Compound; Space group; Method; Result
Sc6Cu5Si; Cmmm; r²SCAN; ρλ product along the least favorable axis 20.1 ×10⁻¹⁶ Ω m²
C11H12N4S2; P-1; r²SCAN+rVV10; "effective mass of electrons at an angle of 8° to the crystallographic c axis 1.6 m0; m_e* (14° from a*) 4.0 m0; electron effective mass m* along a direction tilted 7° from the reciprocal axis b* 15 m0"